compound & space group & theory & result \\
\hline
ethanedinitrile & #61 & r2SCAN meta-GGA & clamped-ion dielectric constant ε$_{∞}$ for polaron modeling 2.19; total (electronic + ionic) dielectric constant used for polaron modeling 2.7; ⟨ħω_LO⟩ 31 meV \\
icosahedral boron arsenide (B$_{6}$As) & - & perturbation theory for the dielectric response (r2SCAN) & clamped-ion dielectric constant ε$_{∞}$ for polaron modeling 7.40 \\